Simulation summary

formula; case; theory; remark; result
clean (110) surface of tungsten; "surface W atom (bonded to H and 10 W, and to C of the adsorbate; level with the adsorbate-free surface's top heavy atom) beside the adsorbed product of the step AlMe3 → AlMe2* + Me*, adsorbed at a surface density of 0.88 × 10¹⁴ per cm²"; r2SCAN ΔSCF on r2SCAN+rVV10 geometries; "its lab check passed, but had no case like this; the product may have lower forms"; "E_B(W 4f7/2) (E_F = 0, calibrated to one experimental line) 31.21 eV; W 4f7/2 binding energy shift relative to the substrate peak -0.18 eV; initial-state term of ΔE_B(W 4f7/2) relative to the substrate line -0.01 eV; final-state (screening) contribution to the W 4f7/2 binding energy shift from the substrate line -0.17 eV"
amorphous HfO2 layer between (110)-oriented tungsten electrodes with an additional 6.2 oxygen atoms per square nanometre; "W atom (bonded to 3 O at 2.09 to 2.23 Å and 4 W at 2.74 to 3.27 Å; in the electrode's outer plane) in a stack"; LAK ΔSCF on r2SCAN geometries; "atoms' shifts narrowly missed their lab check; one small model of the interface; the stack has a lower, rebuilt form"; "E_B(W 4f7/2) relative to E_F, calibrated to one measured peak 31.85 eV; W 4f core-level shift (CLS) with respect to the mean line inside the electrode 0.69 eV"